compound, system, theory, remark, result
interstitial-type O defect in an electrode/dielectric/electrode stack of TiN(001) and amorphous HfO2 with 5.2 more O per square nanometre, "4.3 Å off the electrode's outermost plane at interface 1, located in a-HfO2, 8.6×10¹³ per cm²", HSE, one site in one model, "defect-induced gain in Bader electrons of the electrode -0.68; nearest-neighbor distance of the O atom, to Hf 1.87 Å; q_B(O), the net Bader charge -1.25 e"
interstitial N in a stack of orthorhombic Hf0.5Zr0.5O2 between TiN(111) electrodes with 5.6 more O per nm², "d = 1.5 Å from the electrode's outermost plane, interface 1, 6.3×10¹³ cm^-2", LAK, one site in one model; the defect moves or rebonds away from this site, "defect-induced gain in Bader electrons of the electrode -0.41; q_B(N), the net Bader charge -1.90 e"
interstitial O in a TiN(001)/m-ZrO2(010)/TiN(001) stack with an excess of 5.5 O per nm², "at a distance of 4.3 Å from the surface atomic plane of the electrode at interface 1, within monoclinic ZrO2, areal concentration 9.2×10¹³ cm⁻²", LAK, one site in one model; the defect moves or rebonds away from this site, "defect-induced gain in Bader electrons of the electrode -0.99; q_B(O), the net Bader charge -1.35 e"
N on O's site in a stack of amorphous Al2O3 between Mo(110) electrodes with 6.2 more O per nm², "1.0 Å from the electrode's outer plane at interface 1, at a site bonded to 1 Al + 3 Mo, 8.9×10¹³ per cm²", HSE, one site in one model; the defect moves or rebonds away from this site, "defect-induced gain in Bader electrons of the electrode -0.17; q_B(N), the net Bader charge -1.63 e"
"F_i in an amorphous-SiO2 stack bounded by Ru(0001) electrodes, with 1.1 more O atoms per nm²", "d = 1.7 Å from the electrode's outermost plane, interface 1, 10.5×10¹³ cm^-2", GGA-PBEsol, one site in one model, "defect-induced gain in Bader electrons of the electrode -0.61; q_B(F), the net Bader charge -0.64 e"
Si substituting for Hf in a W(110)/monoclinic HfO2(010)/W(110) stack, "z = 2.8 Å from the electrode's outer plane, interface 1, 5 O coordination, 9.4×10¹³ cm⁻²", r²SCAN, one site in one model; includes another atom's leaving its site, "defect-induced gain in Bader electrons of the electrode -0.65; nearest-neighbor distance of the Si atom, to O 1.7 Å; q_B(Si), the net Bader charge 2.24 e"